Computed values

The neutral Snᵢ defect in monoclinic Ag₂SnTe₃ [#9] (supercell size: 36 atoms, reference: pure elements) was studied in r2SCAN (remark: doubtful: it includes the strain energy of another functional's geometry), where its formation energy equals 1.1 eV.

a rhombohedral elemental ruthenium(0001) slab [#166] (17.1 Å slab) was studied in rev-vdW-DF2, where its surface energy equals 2.9 J/m².

Within r2SCAN, the neutral V_Ni defect (site 2 of 2) in tetragonal MnNi₆Zn [#123] (cell size N_atoms = 32) is found to have a mean outward shift of the defect site's first shell of neighbours of -0.017 Å and a largest shift of a host atom of 0.078 Å.

The In_Si defect (site 2 of 2) in rhombohedral W₂TiSi₂C₅ [#160] (1 out of 8) was studied in PBEsol, where its substitution energy equals 2.3 eV.

tetragonal BaSrW₂O₈ [#119] was studied in HISS+SOC (remark: doubtful), where its hole mass (harmonic mean over directions) equals 2.585 m_e.

Within HSE06, a monoclinic ordered SrS₀.₈Se₀.₂(100) slab [#12] (18.4 Å slab) is found to have a calculated smallest direct gap of 1.637 eV.

The neutral Tiᵢ defect in hexagonal Ti₄C₂AsSe [#187] (supercell size: 32 atoms, reference: pure elements) was studied in r2SCAN, where its formation energy equals 3.8 eV.

Within HISS, trigonal IrSF [#156] is found to have a calculated band gap of 2.8 eV.

The neutral Ni_Rh defect in hexagonal Mg₃Rh₂NiIn₃ [#189] (cell size N_atoms = 27) was studied in HSE06, where its density of states within about 0.4 eV of the Fermi level equals 0.366 states/eV per atom.

Within r2SCAN+rVV10, the neutral Fᵢ defect in orthorhombic FrTl₂F₇ [#65] (cell size N_atoms = 30) is found to have a net spin moment of the cell of 1 μB and a largest spin moment on one atom of 0.613 μB.

Within PBEsol, MgMn2F6 [R-3] is found to have a volume of 15 Å³ per atom.

Within r2SCAN, hexagonal MnFe₆Ge [#187] is found to have a lattice constant a of 5.246 Å and a lattice constant c of 4.265 Å.

The Bi_Mg defect in tetragonal MgIn₂SnAs₄ [#121] (1 out of 5) was studied in r2SCAN, where its substitution energy equals 3.1 eV.

The neutral V_Al defect in hexagonal Sc₂Cu₃Al [#194] (cell size N_atoms = 36) was studied in PBEsol (remark: doubtful: the average over energy may be far from the value at the Fermi level itself, and can even change the other way), where its density of states within about 0.4 eV of the Fermi level equals 0.809 states/eV per atom.

Within HSE06, a rhombohedral RbPdF₆(112̄0) slab [#166] (11.6 Å slab) is found to have a work function of 10.0 eV.

The Cd_Sn defect in tetragonal Pd₉Ag₂Sn [#123] (1 out of 4) was studied in r2SCAN+D3(BJ)-ATM, where its density of states within about 0.4 eV of the Fermi level equals 0.806 states/eV per atom.

The neutral V_Pb defect in monoclinic Cs₂Pb₂STe₂ [#12] (supercell size: 28 atoms, reference: pure elements) was studied in PET-OMat-S (machine-learned potential), where its formation energy equals 1.1 eV.

Within r2SCAN+D3(BJ), the Ta_Ge defect in ilmenite-type zinc metagermanate [#148] (1 out of 8) is found to have a calculated widest gap near the Fermi level of 3.211 eV and a calculated gap between filled and empty levels of 0.000 eV.

orthorhombic Hf₆FeCo₂N₆ [#69] was studied in MS1, where its net magnetic moment equals 0.1 μB per atom.

A neutral Ge vacancy (site 2 of 3) in Sn2Ge3SSe4 [Cm] (30-atom cell) was studied in HSE06, where its calculated gap between filled and empty levels equals 0.000 eV.

a tetragonal V₃Cu₂(001) slab [#139] (13.7 Å slab) was studied in r2SCAN, where its mean distance to the nearest neighbour equals 2.532 Å, its distance between the film's outermost nuclei equals 12.56 Å and its shortest distance between two atoms equals 2.481 Å.

Within HISS+SOC, the (100) surface of LaTiO3 [C2/m] (13.1 Å film) (remark: doubtful) is found to have an electron affinity of 1.3 eV.

The neutral V_Se defect (site 4 of 7) in monoclinic Y₄ScSe₇ [#8] (cell size N_atoms = 36) was studied in HSE06, where its density of states within about 0.4 eV of the Fermi level equals 0.168 states/eV per atom.

A neutral Nb vacancy (site 1 of 2) in Ti3Nb2Ru6Al [Pmm2] (24-atom cell) was studied in HISS (remark: doubtful: the average over energy may be far from the value at the Fermi level itself, and can even change the other way), where its density of states within about 0.4 eV of the Fermi level equals 0.241 states/eV per atom.